{"compound": "dissociation of adsorbed CH₃CH(CH)O into adsorbed CH₃CHCH and O on Si/Ti-terminated C54 TiSi₂(131) (a < b < c setting)", "method": "rev-vdW-DF2", "remark": "this method missed its lab check", "barrier height from the adsorbed reactant to the transition state [eV]": 0.68}
{"compound": "C", "space_group": "Fd-3m", "system": "substitutional Mn dopant, charge 0, spin 1/2, about D2d symmetry, nucleus: C with 4 C at 1.51 to 1.55 Å, 2.56 Å from the atom with the most spin, mean of 8 alike", "method": "HSE06", "principal ¹³C hyperfine coupling constant of smallest magnitude [MHz]": 3.63, "intermediate-magnitude principal value of the ¹³C hyperfine tensor [MHz]": 3.87, "largest-magnitude principal value of the ¹³C hyperfine tensor [MHz]": 7.99, "part of the ¹³C hyperfine constant a_iso due to core-electron spin polarization [MHz]": -0.43}
{"compound": "anatase TiO₂ supercell of 8 formula units with 2 Sc and 2 Ta substituting for Ti", "system": "most stable configuration found, cell and ions fully relaxed, P-1 symmetry, ideal anatase axes (a ≤ b)", "method": "r²SCAN+rVV10", "remark": "this method missed its lab check", "proportion of the ionic dielectric response along c arising from the soft phonon": 0.56}
{"compound": "Al3Zr", "space_group": "I4/mmm", "system": "free-standing 0.79 nm diameter [110] nanowire, D023 structure, 16 atoms per repeat, as Al12Zr4", "method": "PBEsol + non-self-consistent spin-orbit coupling on rescaled r²SCAN geometries", "remark": "run without spin, though it may be magnetic", "electronic density of states at the Fermi energy, N(EF) [states/(eV atom)]": 0.665}
{"compound": "short-circuited Ir(111)/Hf₀.₅Zr₀.₅O₂(111)/Ir(111) capacitor with the film in the ferroelectric Pca2_1 phase", "system": "6 cation planes thick, ordered alloy, fcc Ir strained to fit the film, abrupt single-domain model, polarization counted from cubic fluorite, with 1/2 O added and 1/2 H added for each outermost cation at its top interface, polarized toward the top interface", "method": "r²SCAN+rVV10", "remark": "the same calculation in HSE06 missed its lab check", "electron injection barrier at the electrode from which the polarization points away [eV]": 2.24, "electron SBH at the interface on the head side of the polarization vector [eV]": 2.93, "φBp at the interface where P points from the electrode into the film [eV]": 2.35, "p-type SBH (polarization into the interface) [eV]": 1.66}
{"compound": "monoclinic zirconium oxide", "space_group": "P2₁/c, monoclinic", "system": "La-for-Zr substitution paired with a Cl-for-O substitution (LaZr–ClO), charge-state-specific ground-state geometry", "method": "r2SCAN", "remark": "not checked against measurements", "trace of the relaxation volume tensor for q = -1, EF at the VBM [Å3]": 17.4, "Ω_rel for q = -1 with EF at the conduction-band minimum [Å3]": 17.3}
{"compound": "water-induced splitting of the Si–N linkage of Si(OH)₃-NHSi(OH)₃ (a molecular model of silicon nitride) in aqueous media", "system": "3 additional explicit water molecules, pure water, associative pathway, not the lowest one found", "method": "r²SCAN-D4/SMD//B3LYP-D4", "remark": "this method missed its lab check; ωB97M-V's Si-N barriers are far below those from measured etch rates", "Gibbs free energy barrier at 25 °C (largest rise from the reactants or any preceding minimum) [kJ/mol]": 62.8}
{"compound": "chlorinated α-Al₂O₃(0001) (5.1 terminal Cl/nm², 5.1 bridging OH/nm²)", "system": "surface Al atom (bonded to 3 O, and to N of the adsorbate; 2.2 Å below the adsorbate-free surface's top heavy atom) beside the adsorbed product of the step O-H* + SiH(NMe2)3 → O-SiH(NMe2)2* + HNMe2, coverage 0.73 × 10¹⁴ cm⁻²", "method": "r²SCAN ΔSCF on r²SCAN+rVV10 geometries", "remark": "its lab check passed, but had no case like this; its calibration, in a metal, may not carry over; the product may have lower forms", "Al 2p3/2 BE (vs. E_vac of the adsorbate-free surface, one-point calibration to experiment) [eV]": 81.28}